Computed values

We ran LAK on r2SCAN geometries on a Zn atom (neighbours O at 1.99, 2.06, 2.13 and 2.19 Å; H at 1.79 Å; nearest metal Zn at 2.86 Å; 1.79 Å from the defect) at interstitial H (charge 0; as H on metal; nearest metals Zn at 1.7 Å, Zn at 1.8 Å, Zn at 2.4 Å, Zn at 2.7 Å and Zn at 3.4 Å) in a-GaZnO (Ga:Zn = 1:5) (remark: a learned potential made the glass; the structure isn't a minimum in HSE06; this form is never the stable one in HSE06) and found that its integrated s spin density within the atom's PAW sphere is -0.001 electrons, its p-electron spin moment of the atom within its PAW sphere is 0.004 electrons and its n_d↑ − n_d↓ in the atom's PAW sphere is 0.035 electrons.

When an O atom (bonded to 2 In and 1 Ga; 3.03 Å from the defect) at interstitial H (charge -1; as H on metal; nearest metals In at 1.9 Å, In at 1.9 Å, Ga at 3.2 Å, Ga at 3.2 Å and Zn at 3.3 Å) in low-density amorphous InGaZnO₄ (4.75 g/cm³) is calculated with HSE06 on r2SCAN geometries (remark: such values missed their lab check; a learned potential made the glass; usually not the lowest form at this charge; includes a lasting rearrangement of the glass), the ¹⁷O quadrupole coupling constant (C_Q) is 4.63 MHz.

When gaseous Zn(OAc)2⁺ (doublet, rearranged, cation of: bis(acetato)zinc) is calculated with ωB97X-D3(BJ), the shortest Zn–O interatomic distance is 1.904 Å.

We ran HSE06 hybrid DFT on a substitutional lanthanum impurity at the hafnium site in baddeleyite-type hafnium dioxide (charge 0, spin 1/2, about C1 symmetry, nucleus: Hf with 7 O at 2.02 to 2.29 Å, 3.89 Å from the atom with the most spin) (remark: the isotropic part lacks core polarization) and found that its ¹⁷⁷Hf Fermi contact hyperfine interaction is 3.53 MHz and its b(¹⁷⁷Hf) in A∥ = a + 2b is 3.16 MHz.